Calculated properties

clean Cu(111), C atom (bonded to H, 2 C and Ir; one of 5 alike) of intact adsorbed (1,3-cyclohexadiene)(methylcyclopentadienyl)iridium, θ = 0.67 nm⁻² by r2SCAN ΔSCF on r2SCAN+rVV10 geometries (remark: its lab check passed, but had no case like this; partly dissociated, with a bond stretched by over 18%) => C 1s binding energy (referenced to the Fermi level, calibrated to one measured line) 284.11 eV
pristine In<sub>0.5</sub>Ga<sub>0.5</sub>As(110), C atom (bonded to 2 O and C) of intact adsorbed acetic acid, θ = 0.69 nm⁻² by HSE06 ΔSCF on r2SCAN+rVV10 geometries (remark: its lab check passed, but had no case like this; the alloy is an ordered stand-in; less sure, as electrons probably drifted into a level that the hole pulls down) => C 1s binding energy (referenced to the vacuum level of the adsorbate-free surface, calibrated to one measured line) 293.90 eV
pristine (-111) facet of m-ZrO<sub>2</sub>, C atom (in C2H5; bonded to 2 H and C, and to Zr of the surface; C-C 1.52 Å, C-surface Zr 2.27 Å) of the adsorbed product of the step ZnEt* → Zn* + Et* (earlier: ZnEt2 dissociates at its bond to Et), θ = 0.75 nm⁻² by r2SCAN ΔSCF on r2SCAN+rVV10 geometries (remark: its lab check passed, but had no case like this; the product may have lower forms) => C 1s binding energy (referenced to the vacuum level of the adsorbate-free surface, calibrated to one measured line) 287.59 eV
Ir(111), with a quarter layer of O in fcc hollows (2×2), C atom (bonded to H, 2 C and Ir; one of 7 alike) of intact adsorbed (1,5-cyclooctadiene)(ethylcyclopentadienyl)iridium, coverage 0.98 per nm² by PBEsol ΔSCF on r2SCAN+rVV10 geometries (remark: its lab check passed, but had no case like this; the hole is probably overscreened in this small cell; a charge-transfer final state, so the main line may lie higher) => C 1s binding energy (referenced to the Fermi level, calibrated to one measured line) 284.66 eV
TaN(100) (cubic, clean, distorted), C atom (bonded to 2 H and 2 C; 2.7 Å above the adsorbate-free surface's top heavy atom) of intact adsorbed Ru(EtCp)2, θ = 0.65 nm⁻² by r2SCAN ΔSCF on r2SCAN+rVV10 geometries (remark: its lab check passed, but had no case like this; the thin slab distorts; the surface is metastable, as it has a lower form; a lower magnetic state wasn't used; partly dissociated, with a bond stretched by over 18%; the slab is probably too thin, so it may be 0.4 eV off; a bond of the surface opens) => C 1s binding energy (referenced to the Fermi level, calibrated to one measured line) 285.65 eV
hydroxylated (111)-oriented slab of bixbyite In<sub>2</sub>O<sub>3</sub> with 3.4 bridged OH groups per nm², C atom (in C4H13N2Si; bonded to 3 H and N; one of 4 alike) of the adsorbed product of the step O-H* + SiH(NMe2)3 → O-SiH(NMe2)2* + HNMe2, θ = 0.56 nm⁻² by PBEsol ΔSCF on r2SCAN+rVV10 geometries (remark: its lab check passed, but had no case like this; the product may have lower forms) => C 1s binding energy (referenced to the vacuum level of the adsorbate-free surface, calibrated to one measured line) 290.07 eV
O-precovered Ru(0001) (0.25 ML, hcp sites, 2×2), C atom (bonded to 3 H and N) of intact adsorbed MeNH2, θ = 0.99 nm⁻² by r2SCAN ΔSCF on r2SCAN+rVV10 geometries (remark: its lab check passed, but had no case like this) => C 1s binding energy (referenced to the Fermi level, calibrated to one measured line) 285.67 eV
clean Rh(111), C atom (bonded to 2 H, N and C; one of 2 alike) of intact adsorbed HNEt2, θ = 1.01 nm⁻² by RPBE ΔSCF on r2SCAN+rVV10 geometries (remark: its lab check passed, but had no case like this) => C 1s binding energy (referenced to the Fermi level, calibrated to one measured line) 285.54 eV
pristine TiN(100), C atom (in C9H17N2Zr; bonded to 3 H and N; one of 4 alike) of the adsorbed product of the step ZrCp(NMe2)3 → Zr(C5H5)(NMe2)2* + NMe2*, θ = 0.86 nm⁻² by RPBE ΔSCF on r2SCAN+rVV10 geometries (remark: its lab check passed, but had no case like this; the program warned about the relaxation's electronic state; the product may have lower forms; the hole is probably overscreened in this small cell) => C 1s binding energy (referenced to the Fermi level, calibrated to one measured line) 286.36 eV
(010)-oriented β-Ga<sub>2</sub>O<sub>3</sub> with a hydroxylated surface (terminal OH: 5.8 × 10¹⁴ cm⁻², bridging OH: 5.8 × 10¹⁴ cm⁻²), C atom (in C4H13N2OSn; bonded to 3 H and N; one of 4 alike) of the adsorbed product of the step O-Sn(NMe2)3* + H2O → O-Sn(NMe2)2(OH)* + HNMe2 (earlier: Sn(NMe2)4 binds at O-H and loses NMe2 as HNMe2), θ = 0.73 nm⁻² by PBEsol ΔSCF on r2SCAN+rVV10 geometries (remark: its lab check passed, but had no case like this; the product may have lower forms) => C 1s binding energy (referenced to the vacuum level of the adsorbate-free surface, calibrated to one measured line) 290.78 eV
amorphous Al<sub>2</sub>O<sub>3</sub> with a surface OH density of 7.2 nm⁻², C atom (in a molecule with no bond to the surface; bonded to H, 2 C and Pt; one of 4 alike) of intact adsorbed Pt(MeCp)Me3, θ = 0.90 nm⁻² by HSE06 ΔSCF on r2SCAN+rVV10 geometries (remark: its lab check passed, but had no case like this; one small patch, and a learned potential made the glass; the surface is metastable, as it has a lower form) => C 1s binding energy (referenced to the vacuum level of the adsorbate-free surface, calibrated to one measured line) 289.42 eV
clean Co(0001), C atom (bonded to 3 H and N; one of 6 alike) of intact adsorbed SiH(NMe2)3, θ = 1.19 nm⁻² by r2SCAN ΔSCF on r2SCAN+rVV10 geometries (remark: its lab check passed, but had no case like this; at best metastable, as a reacted form is lower; the hole is probably overscreened in this small cell) => C 1s binding energy (referenced to the Fermi level, calibrated to one measured line) 285.98 eV